Computed values

When CsNaPdI2Br4 (I-4m2, tetragonal) is calculated with HSE06+D3(BJ) (remark: doubtful: it includes the strain energy of another functional's geometry), the enthalpy of mixing ΔH_mix from the I4/mmm end members Cs2PdI2Br4 and Na2PdI2Br4 is 7.131 meV per atom.